Calculations on rhombohedral ordered In0.5Al0.5GaO3 (R3) with GGA-PBE yield a Debye temperature (elastic) of 561.9 K.
Calculations on Zr3NbB8 (P6/mmm) with PET-MAD-S 1.6 (machine-learned potential) yield a Debye temperature (elastic) of 834.9 K.
With r²SCAN, we obtain for tetragonal ordered Al0.5In0.5N (P-4m2) a Debye temperature (elastic) of 557.1 K.
With GGA-PBEsol, we obtain for monoclinic ordered Sn0.5Si0.5O2 (Pc) a Debye temperature (elastic) of 256.6 K.
Calculations on Ti2Pt2GeSi (R3m) with GGA-PBEsol yield a Debye temperature (elastic) of 348.1 K.
Calculations on monoclinic BiSbTe3 (P2/m) with PET-OMat-S+D3(BJ) (machine-learned potential) yield a Debye temperature (elastic) of 156.9 K.
Calculations on monoclinic In6SbAs4P (Cm) with GFN1-xTB (tight binding) yield a Debye temperature (elastic) of 176.5 K.
With PET-OMat-S (machine-learned potential), we obtain for monoclinic InZnSiN3 (Cc) a Debye temperature (elastic) of 556.5 K.
With PET-MAD-S 1.6 (machine-learned potential), we obtain for monoclinic Ge5C7 (Cm) a Debye temperature (elastic) of 464.1 K.
Calculations on rhombohedral Cu3AgO2 (R-3m) with MACE-MPA-0 (machine-learned potential) yield a Debye temperature (elastic) of 125.5 K.
With PET-OMAD-S (machine-learned potential), we obtain for monoclinic TiWAlSn3 (Cc) a Debye temperature (elastic) of 292.5 K.
Calculations on monoclinic Mg5AlIn (C2/m) with PET-MAD-S 1.6 (machine-learned potential) yield a Debye temperature (elastic) of 346.9 K.
Calculations on monoclinic Li2Na5AgO4 (C2/m) with MACE-MPA-0 (machine-learned potential) yield a Debye temperature (elastic) of 316.9 K.
With GFN1-xTB (tight binding), we obtain for tetragonal ordered Al0.5In0.5P (P-4m2) a Debye temperature (elastic) of 327.7 K.
With GGA-PBEsol, we obtain for monoclinic ordered In0.625Al0.375P0.25Sb0.75 (Pm) (remark: doubtful) a Debye temperature (elastic) of 236.8 K.
Calculations on Cd2SeS (P-4m2) with GGA-PBEsol yield a Debye temperature (elastic) of 198.2 K.